First-principles data

compound & space group & case & theory & mass-weighted displacement ΔQ between the charge states (-1/-2) [amu^½ Å] & largest displacement of an atom between the charge states (-1/-2) [Å] \\
\hline
monoclinic HfO2 & P21/c & interstitial Mo, net spin 1 μB at charge -1 and 0 μB at charge -2 & HSE06 & 5.61 & 0.29 \\